Simulation summary

Task: estimate the HSE result for the N 1s XPS peak of PNF2 (Cmc21, orthorhombic).
Answer: binding energy relative to the valence band maximum 394.96 eV

Task: estimate the r²SCAN result for La3Y13O24 (C2, monoclinic).
Answer: F_vib(50 K) 57 meV atom⁻¹, F_vib(100 K) 55 meV atom⁻¹, F_vib(200 K) 46 meV atom⁻¹, F_vib(298 K) 28 meV atom⁻¹, F_vib(600 K) -64 meV atom⁻¹ and F_vib(1000 K) -242 meV atom⁻¹

Q: What does r²SCAN give for CaAl2Ge2O8 (P-3)?
A: The total (electronic + ionic) dielectric constant is 7.

Task: estimate the r²SCAN result for calcium zirconium borate (R-3, rhombohedral).
Answer: average on-site force constant of Ca 113 N/m, average on-site force constant of Zr 358 N/m, average on-site force constant of B 612 N/m and average on-site force constant of O 321 N/m

Q: What does r2SCAN + spin-orbit coupling give for free carriers (electrons) in lithium biphenyldicarboxylate (P21/c, monoclinic)?
A: The Seebeck coefficient at 900 K and a carrier concentration of 1e+18 cm⁻³ is -759 μV/K, the Seebeck coefficient at 900 K and a carrier concentration of 1e+19 cm⁻³ is -561 μV/K, the Seebeck coefficient at 900 K and a carrier concentration of 1e+20 cm⁻³ is -362 μV/K and the Seebeck coefficient at 900 K and a carrier concentration of 1e+21 cm⁻³ is -156 μV/K.

Q: What does r2SCAN+U give for Sr2MnGe2O7 (P-421m)?
A: The mean vibrational wavenumber of the Sr sublattice is 119 cm^-1, the mean vibrational wavenumber of the Mn sublattice is 208 cm^-1, the mean vibrational wavenumber of the Ge sublattice is 294 cm^-1 and the mean vibrational wavenumber of the O sublattice is 430 cm^-1.

Task: estimate the r²SCAN result for LaZr2Pd9 (P4/mmm).
Answer: ħω_max 27 meV

Q: What does r²SCAN give for K2Si4O9 (P63/m)?
A: The square root of the per-axis mean-square displacement (MSD) of K at 298 K is 0.116 Å, the square root of the per-axis mean-square displacement (MSD) of Si at 298 K is 0.062 Å and the square root of the per-axis mean-square displacement (MSD) of O at 298 K is 0.088 Å.